## monoclinic Zn3CdS2Se2 (010) in Cm, 5.9 Å slab
LDA results
electron affinity: 3.83 eV

## triclinic Ba2Se3 (010) in P-1, 4.9 Å slab
HISS results
electron affinity: 1.81 eV